{"compound": "grain-boundary Co in fcc Rh, S11 (113)[1-10] symmetric tilt boundary", "system": "substituting on the most open Rh site, one solute atom per 0.84 nm²", "method": "r2SCAN", "remark": "this method missed its lab check", "segregation energy ΔE_seg from a bulk Rh substitutional site (negative if bound) [eV]": 0.07}